Calculated properties

Ti3SiC (space group Pm-3m) by SevenNet-l3i5 (machine-learned potential) -> isotropic aggregate VP 7.629 km s⁻¹, S-wave velocity of the polycrystalline material 4.090 km s⁻¹, elastic Debye temperature θD 564.5 K
TaMoSi2C4 (space group P3m1) by hybrid DFT (HSE06) -> V/N 11.9 Å³ per atom
Ti2VPtN (space group P4/mmm), (110) in-plane biaxial strain of -1.5% by DFT (r2SCAN) -> cell length a 4.119 Å, unit cell dimension c 3.785 Å, ρ_calc 9.200 g/cm³, mean nearest-neighbor separation 2.140 Å, shortest N–X distance (X in the first shell) 1.893 Å, first-shell N bond distance (max.) 2.060 Å
Na2CdBr4 (space group Cmmm), -1.5% strain applied along the [001] axis by hybrid DFT (HSE06) -> me* 0.37 m₀